DFT results

NaCl-type magnesium selenide (-4.5% [111] uniaxial strain) was studied in PET-OMAD-S (machine-learned potential), where its strain energy per atom equals 13.06 meV atom⁻¹ and its uniaxial stress (tension positive) equals -4.540 GPa. Within LDA, WO2Cl2 (space group Pmc21) (-3% biaxial strain in the (100) plane) is found to have a strain energy per atom of 34.01 meV atom⁻¹ and an average of the two in-plane principal stresses (tension taken as positive) of -9.280 GPa. ordered In0.25Ga0.25Al0.5N (space group R3m) (-2.4% isotropic strain within the (0001) plane) was studied in rSCAN, where its strain energy per atom equals 18.74 meV atom⁻¹ and its average of the two in-plane principal stresses (tension taken as positive) equals -10.66 GPa. CaScCu2Pb2 (space group P-3m1) (+0.5% isotropic strain within the (0001) plane) was studied in LDA (remark: doubtful), where its strain energy per atom equals 0.346 meV atom⁻¹. GeSi2 (space group P-3m1) (-3% isotropic strain within the (0001) plane) was studied in PBEsol, where its strain energy per atom equals 25.63 meV atom⁻¹ and its average of the two in-plane principal stresses (tension taken as positive) equals -6.800 GPa. ordered AgScS1.5Se0.5 (space group C2) (+2% isotropic strain within the (001) plane) was studied in r2SCAN, where its strain energy per atom equals 2.731 meV atom⁻¹ and its average of the two in-plane principal stresses (tension taken as positive) equals 0.896 GPa. Within PBEsol, ordered CuIn0.5Ga0.5SeTe (space group C2) (-1.5% isotropic strain within the (001) plane) is found to have a strain energy per atom of 3.769 meV atom⁻¹ and an average of the two in-plane principal stresses (tension taken as positive) of -1.599 GPa. Within SevenNet-l3i5+D3(BJ) (machine-learned potential), Sn4TiS4Se6 (space group P3m1) (+2.25% biaxial strain in the (0001) plane, other dimensions held) is found to have a strain energy per atom of 9.766 meV atom⁻¹ and an average of the two in-plane principal stresses (tension taken as positive) of 2.717 GPa. Within PET-OMat-S (machine-learned potential), Rb2LiIrBr6 (space group P-3m1) (-2.4% biaxial strain in the (11-20) plane) is found to have a strain energy per atom of 2.368 meV atom⁻¹ and an average of the two in-plane principal stresses (tension taken as positive) of -0.513 GPa. Within SevenNet-l3i5 (machine-learned potential), Li2CdSiSe2STe (space group Cm) (+2.4% isotropic strain within the (001) plane) is found to have a strain energy per atom of 3.758 meV atom⁻¹ and an average of the two in-plane principal stresses (tension taken as positive) of 0.980 GPa. Within r2SCAN, ordered Cd0.2Hg0.4Zn0.4Se (space group I-4m2) (-2% isotropic strain within the (001) plane) is found to have a strain energy per atom of 3.619 meV atom⁻¹ and an average of the two in-plane principal stresses (tension taken as positive) of -1.113 GPa. YScAl2N4 (space group C2/m) ((001) plane strained biaxially by +4.5%, remaining dimensions unchanged) was studied in r2SCAN, where its strain energy per atom equals 62.42 meV atom⁻¹ and its average of the two in-plane principal stresses (tension taken as positive) equals 18.87 GPa. triclinic CaGe2O5 (-2% isotropic strain within the (100) plane) was studied in r2SCAN+D3(BJ)-ATM, where its strain energy per atom equals 8.948 meV atom⁻¹ and its average of the two in-plane principal stresses (tension taken as positive) equals -6.470 GPa. ordered In0.25Ga0.75P (space group P3m1) ((10-10) plane strained biaxially by -3.6%, remaining dimensions unchanged) was studied in PBEsol, where its strain energy per atom equals 36.65 meV atom⁻¹ and its average of the two in-plane principal stresses (tension taken as positive) equals -8.231 GPa. Within MACE-MPA-0 (machine-learned potential), Ta2Nb2AsN3 (space group Pmm2) (+1.6% biaxial strain in the (001) plane) (remark: doubtful: it relaxed to a cell whose proportions differ from the given one's by over 8%) is found to have a strain energy per atom of 7.260 meV atom⁻¹ and an average of the two in-plane principal stresses (tension taken as positive) of 5.587 GPa. Within PBEsol, zinc blende Si0.5Ge0.5 (space group F-43m) (+2.4% isotropic strain within the (111) plane) is found to have a strain energy per atom of 14.09 meV atom⁻¹ and an average of the two in-plane principal stresses (tension taken as positive) of 4.243 GPa.